When BaNb2Ni (space group Cmce) is calculated with r²SCAN (remark: the magnetic order is undecided), the net magnetic moment μ is 0.01 μB per atom.